Computed values

According to r2SCAN, an In atom (bonded to 6 O; 3.86 Å from the defect) at interstitial H (charge -1; as H on metal; nearest metals In at 1.9 Å, In at 2.0 Å, Zn at 2.5 Å, Ga at 2.7 Å and Zn at 3.1 Å) in amorphous In-Ga-Zn oxide (In:Ga:Zn = 2:2:1) (remark: not checked against measurements; a learned potential made the glass; usually not the lowest form at this charge; includes a lasting rearrangement of the glass; without the cell's charged background, about 0.2 eV higher per unit of positive charge; with the core hole its sign may differ) has an initial-state ΔBE(In 1s) vs. the In mean in the defect-free film of -0.53 eV and a change in the atom's initial-state In 1s binding energy on introducing the defect of 0.04 eV.
According to RPBE on r2SCAN+rVV10 geometries, a short-circuited Ru(0001)/Hf0.5Zr0.5O2(111)/Ru(0001) capacitor with a polar Pca2_1 film (6 cation planes thick, ordered alloy, hcp Ru strained to fit the film, abrupt single-domain model, polarization counted from cubic fluorite, with Ta in place of all the outermost cations and 1/2 O added for each outermost cation at its top interface, polarized toward the top interface) (remark: not checked against measurements; the film became distorted at an interface) has an E⊥ in the film (normal to the film plane, negative if opposing P) of -2.6 MV/cm.
At the transition-state theory on r2SCAN+rVV10 level, HfCl4 adsorbed on a full inhibitor layer of trimethoxy(propyl)silane (bound by Si(nPr)(OMe)3 + H* → SiC5H13O2* + CH4O; 1.8 per nm²), less one molecule per cell, on TiN(111) with a full monolayer of O at the next-layer N lattice sites and 1/3 ML H bonded to O (1.62 nm² cell, gas at 10 Pa) (remark: not checked against measurements; with estimated vibrations) shows a log10 of the equilibrium fractional coverage by the intact molecule at 250 °C, ignoring reactions of 0.0.
According to rev-vdW-DF2, B on N's site beside a vacancy of N in free-standing monolayer h-BN (remark: the conduction band edge is a weakly bound state; such values missed their lab check) has a donor ionization energy (+/0) of 3.81 eV and a (0/−) charge transition level below the CBM of 1.25 eV.
According to RPBE on rescaled r2SCAN geometries, a free-standing 0.8 nm thick (100) film of CuAl2 (I4/mcm) (8 atomic layers, both faces Al-terminated and cut 1.09 Å above the next Al layer, 300 K, current along [010]) (remark: not checked against measurements) has a ballistic conductance normalised to width of 7.71 G₀/nm, a G_ballistic/A of 0.733 ×10¹⁵ S/m², a per-area ballistic conductance ratio (G/A)/(G/A)_bulk of 0.777 and a σ/σ_bulk in the constant relaxation time approximation with τ = τ_bulk of 0.833.
According to CCSD(T)//ωB97X-D3(BJ), gaseous SiHMe2 (name: hydridodimethylsilicon) has an AEA of 0.97 eV.
At the ωB97M-V//ωB97X-D3(BJ) level, the gas-phase dissociation Zr(OMe)⁺ → Zr + OCH3⁺ (rearranged) (remark: not checked against measurements; an atom's spin-orbit lowering may be too small) shows a 0 K dissociation energy of 5.89 eV.
At the r2SCAN+rVV10 level, CO adsorbed on bare W(110) (coverage 0.88 per nm², intact) shows a shortest C(adsorbate)-W(surface) bond length of 1.99 Å, a shortest O(adsorbate)-W(surface) bond length of 2.20 Å and a largest adsorption-induced change in C-O bond length of 0.132 Å.
According to RPBE-D3//r2SCAN+rVV10, octafluorocyclobutane adsorbed on amorphous Si3N4 with 4.3 NH2 and 4.3 NH per nm² (coverage 0.86 per nm², intact) (remark: not checked against measurements; one small patch, and a learned potential made the glass; the surface is metastable, as it has a lower form) has an adsorbate binding energy Eb (more negative = stronger binding) of -0.33 eV.
At the LAK + Landauer transport level, the asymmetric 41.0° grain boundary (1 -11 7)/(3 -3 1) (Σ57) in L12 Al3Sc (remark: the same calculation in r2SCAN missed its lab check on pure metals' clean boundaries) shows an AR of 2.03 fΩ m², a 1 − T̄ for electrons incident from the (1 -11 7) grain (T̄ = mean transmission probability) of 53.7 %, a 1 − T̄ for electrons incident from the (3 -3 1) grain (T̄ = mean transmission probability) of 53.1 % and a conductance per area from the Landauer formula of 0.2626 ×10¹⁵ S/m².
At the r2SCAN level, an In atom (bonded to 5 O; 3.95 Å from the defect) at interstitial H (charge -1; as H on metal; nearest metals In at 1.8 Å, Ga at 2.3 Å, Ga at 2.9 Å, In at 3.0 Å and Ga at 3.2 Å) in In-Ga-O in the amorphous phase (In:Ga at. ratio 1:1) (remark: not checked against measurements; a learned potential made the glass; usually not the lowest form at this charge; without the cell's charged background, about 0.2 eV higher per unit of positive charge; with the core hole its sign may differ) shows an initial-state ΔBE(In 1s) vs. the In mean in the defect-free film of 0.07 eV and a change in the atom's initial-state In 1s binding energy on introducing the defect of -0.02 eV.
At the RPBE//rev-vdW-DF2 level, the reaction Me-amd* + NH3* → HMe-amd* + NH2* on Ru(10-15) (HMe-amd: N,N'-dimethylacetamidine, Me-amd: N,N'-dimethylacetamidinate) shows a barrier height from the separately adsorbed reactants of 1.01 eV.
According to ωB97M-V//ωB97X-D3(BJ), the gas-phase dissociative ionization e⁻ + P(OEt)2 → P(OEt)⁺ + OEt + 2 e⁻ (remark: not checked against measurements; a structure keeps a stray imaginary mode) has a thermochemical reaction threshold ΔE(0 K) of 11.19 eV.
At the r2SCAN+rVV10//rev-vdW-DF2 level, bond scission in CH2CH* yielding C2H2* + H* on hexagonal MoSi2(10-11) terminated by Si atoms (remark: the same calculation in rev-vdW-DF2 missed its lab check; the saddle has no imaginary mode on a rigid slab; the barrier may be too low, as DFT didn't follow the whole path) shows an activation energy from the adsorbed reactant of 0.91 eV.
According to scalar-relativistic ωB97M-V, an isolated pair of neutral Ni and Sb atoms (lowest electronic state found, relative to the separate atoms) (remark: not checked against measurements) has an interatomic potential at 0.7 Å of 660.8 eV, an interatomic potential at 0.8 Å of 404.8 eV, an interatomic potential at 0.9 Å of 254.8 eV, an interatomic potential at 1 Å of 159.6 eV, an interatomic potential at 1.1 Å of 98.84 eV and an interatomic potential at 1.2 Å of 61.83 eV.
According to HSE06, Ga_Hf in ordered Hf0.5Zr0.5O2 (Pc) (polar orthorhombic phase, Hf and Zr in alternate (001) planes, charge +1, spin 1, about C1 symmetry, nucleus: O with 2 Hf at 2.09 to 2.19 Å, 1 Zr at 2.24 Å and 1 O at 2.26 Å, 5.03 Å from the atom with the most spin) (remark: a lower, rearranged state exists) has a ¹⁷O HFC principal value Aii (lowest in magnitude) of 0.24 MHz, an intermediate-magnitude principal value of the ¹⁷O hyperfine tensor of 0.88 MHz, a principal component of A(¹⁷O) with the largest absolute value of -90.6 MHz and a core spin-polarisation contribution to A_iso(¹⁷O) of 26.1 MHz.